First-principles data

Task: estimate the DFT (PBEsol) result for SrPdF6 in R-3.
Answer: lowest Γ-point phonon frequency excluding acoustic modes (imaginary reported as negative) 95.63 cm-1

Task: estimate the PET-OMAD-S+D3(BJ) (machine-learned potential) result for tetragonal CHN.
Answer: lowest Γ-point phonon frequency excluding acoustic modes (imaginary reported as negative) 215.0 cm-1

Q: What does r2SCAN meta-GGA give for Ta2TiMo5 in I4/mmm?
A: The elastic tensor component C33 is 392.2 GPa, the elastic tensor component C44 is 59.40 GPa, the Hill-averaged Poisson ratio is 0.354, the polycrystalline longitudinal sound velocity is 5.419 km s⁻¹, the polycrystalline shear wave velocity is 2.579 km s⁻¹ and the Debye temperature from elastic wave velocities is 342.0 K.

Task: estimate the HSE06 hybrid DFT result for alpha-PbO2 in Pbcn (at 2 GPa).
Answer: calculated E_g (direct) 0.275 eV

Q: What does MACE-MPA-0 (machine-learned potential) give for SrAg3 in Pnma?
A: The structural energy difference relative to the R-3m form is -23.27 meV per atom.

Task: estimate the r2SCAN+D3(BJ) result for SnZnS2 in P3m1.
Answer: VRH shear modulus G 19.98 GPa, Young's modulus (Voigt–Reuss–Hill average) 49.81 GPa, elastic tensor component C11 89.86 GPa, elastic tensor component C12 35.72 GPa and elastic tensor component C13 9.91 GPa

Q: What does r2SCAN+rVV10 give for SnWS4 in R3m (remark: doubtful: the gap is so narrow that the bands may be inverted)?
A: The directionally averaged hole effective mass (harmonic mean) is 0.675 m₀.

Task: estimate the HSE06 hybrid DFT result for RhPt2Cu4Ni in I4/mmm (-1.5% biaxial strain in the (001) plane).
Answer: calculated band-gap energy 0.0 eV

Task: estimate the DFT (PBEsol) result for Ni4In2Sn in R-3m.
Answer: mass density 9.050 g/cm^3, average nearest-neighbor distance 2.557 Å, lattice constant a 3.027 Å, c 40.44 Å and mean Ni-site bond distance (CN = 6) 2.577 Å

Q: What does HSE06 hybrid DFT give for Ba4TaNbO9 in P3c1?
A: The calculated band-gap energy is 5.1 eV.

Task: estimate the DFT (PBEsol) result for scheelite hafnium germanate (+2.4% equibiaxial strain in (110)).
Answer: calculated band-gap energy 4.0 eV

Task: estimate the DFT (PBEsol) result for MnCo4Ni4 in I4/mmm.
Answer: net magnetization 1.3 μ_B/atom